When rhombohedral NaNdS2 (space group No. 166) is calculated with r2SCAN+rVV10 (remark: 4f moments left out), the magnetization M is 0.00 μ_B/atom.
When the (100) monoclinic HgF2·H2O surface (space group No. 14) is calculated with HSE06, as a correction to r2SCAN+rVV10, the HSE06 ionisation potential (IP) is 9.18 eV and the EA (HSE06) is 6.22 eV.
We ran r²SCAN on orthorhombic Au11Cu (space group No. 63) and found that its ρ is 17.85 g/cm^3, its E_coh per atom is 3.44 eV/atom and its DOS(EF) is 0.266 per eV per atom.
We ran r²SCAN on the (10-11) trigonal Al3FeNbSc surface (space group No. 164) and found that its γ_surf is 1.86 J/m².
When monoclinic Be2CdMgS4 (space group No. 4) is calculated with HSE06, the computed lowest direct bandgap is 4.19 eV.
As measured, Mo3Si (Pm-3n) has a Young's modulus of 295 GPa (A15). We ran r²SCAN on Cr3Si-type Mo3Si and found that its shear modulus μ is 141 GPa and its elastic modulus is 360 GPa.
In experiments on SZn (cubic, F-43m), the band gap is 3.67 eV (298 K). When hexagonal SZn (space group No. 194) is calculated with HSE06, the computed lowest direct bandgap is 2.67 eV.
When the (010) CrB-type BNi surface is calculated with r²SCAN, the non-dissociative CH4 adsorption energy with the r2SCAN functional is -0.06 eV.
We ran r²SCAN on Ba8O7(O2) (space group R-3m) and found that its atomic volume is 20.9 A^3/atom.
We ran r²SCAN on triclinic Ge15Mo2Sb2Si15Sn30 (space group No. 1) and found that its magnetization M is 0.00 μ_B/atom.
When rhombohedral Ga2MgO4 (space group No. 148) is calculated with HSE06, the atomic volume is 13.2 A^3/atom.
We ran r²SCAN on the (010) monoclinic CuGaTe4Zn2 surface (space group No. 7) and found that its γ_surf is 0.24 J/m².
When the (100) monoclinic Ba2O8Si3 surface (space group No. 14) is calculated with r²SCAN, the γ_surf is 0.77 J/m².
When orthorhombic AgS (space group No. 61) is calculated with r2SCAN+rVV10, the magnetization M is 0.00 μ_B/atom.
We ran r2SCAN+rVV10 on Cd2SnGeN4 (space group Pc) and found that its computed energy gap is 0.70 eV.
We ran r²SCAN on KMgB3O6 (space group C2221) and found that its atomic volume is 14.8 A^3/atom.
When ScZrW2MoC5 (space group Pm) is calculated with LDA, the ρ is 10.27 g/cm^3, the energy relative to competing phases is 15 meV/atom and the DOS(EF) is 0.41 per eV per atom.
When the (001) orthorhombic Ca3Ge4Rb surface (space group No. 59) is calculated with r²SCAN, the γ_surf is 0.07 J/m².
We ran r2SCAN+rVV10 on the (001) tetragonal BiThZr surface (space group No. 139) and found that its workfunction is 2.67 eV.
We ran r²SCAN on tetragonal Ge4HfTa2Y2 (space group No. 76) and found that its bulk elastic modulus is 134 GPa.
We ran r²SCAN on TaW2Au (space group P4/nmm) and found that its magnetization M is 0.00 μ_B/atom.
We ran HSE06 on triclinic Al2As4KS10Tl (space group No. 1) and found that its computed energy gap is 2.64 eV.
We ran r²SCAN on the (001) tetragonal FeIr2Mg2 surface (space group No. 129) and found that its γ_surf is 0.54 J/m².
We ran r²SCAN on Zr32C31 (space group Pm-3m) and found that its ρ is 6.53 g/cm^3, its energy relative to competing phases is 0 meV/atom, its E_coh per atom is 7.64 eV/atom and its DOS(EF) is 0.14 per eV per atom.